First-principles data

Crystal & Space group & Case & Method & Remark & Result \\
\hline
AlB2-type magnesium diboride & P6/mmm & applied [1-100]–[11-20] shear of +3% & HSE06 & - & lowest optical phonon at the zone centre (negative if imaginary) 329.2 cm⁻¹ \\
CrTiSi3C5 & P3m1 & - & PBEsol & - & lowest optical phonon at the zone centre (negative if imaginary) 80.95 cm⁻¹ \\
tetragonal B$_2$NSb & I-42d & - & PBEsol & - & lowest optical phonon at the zone centre (negative if imaginary) 187.2 cm⁻¹; mean lattice thermal conductivity at 300 K 31.41 W/(m K); lattice thermal conductivity across the c axis at 300 K 31.77 W/(m K); lattice thermal conductivity along the c axis at 300 K 30.68 W/(m K); mean lattice thermal conductivity at 300 K with a single isotope of each element 32.95 W/(m K) \\
3R-silver aluminate & - & - & r²SCAN & - & lowest optical phonon at the zone centre (negative if imaginary) 95.74 cm⁻¹; mean electronic relative permittivity 5.312; long-wavelength refractive index (mean over directions) 2.305; birefringence (extraordinary less ordinary index) -0.100 \\
tetragonal MgAl & P4/mmm & - & AM05 & - & lowest optical phonon at the zone centre (negative if imaginary) 210.7 cm⁻¹ \\
tetragonal Zr$_2$N & I4$_1$/amd & +4.5% (001) biaxial strain & r²SCAN & - & lowest optical phonon at the zone centre (negative if imaginary) 159.4 cm⁻¹ \\
AlInN2 & P-4m2 & - & PBEsol+D4 & - & lowest optical phonon at the zone centre (negative if imaginary) 202.4 cm⁻¹ \\
trigonal Mn$_2$RuC$_6$N$_6$ & P-31m & - & PBEsol & not the ground state & lowest optical phonon at the zone centre (negative if imaginary) 118.3 cm⁻¹ \\